First-principles data

[PBEsol] In₂Al₂PSb₃ (P1), Ge(Sb) (site 2 of 3), 1 in 12: ΔE_sub = 0.66 eV
[PBEsol] Fr₂TaCl₆ (Fm3̄m), Br(Cl), 1 in 24: density of states within about 0.4 eV of the Fermi energy = 0.806 states/eV per atom
[HSE06] WMo7 (R-3m), neutral W vacancy, 32-atom cell, Mo-rich (remark: doubtful: it includes the strain energy of another functional's geometry): ΔEf = 3.87 eV
[r2SCAN+rVV10] Cu₂CoBr₄ (I4̄2m): net magnetic moment μ = 0.43 Bohr magnetons per atom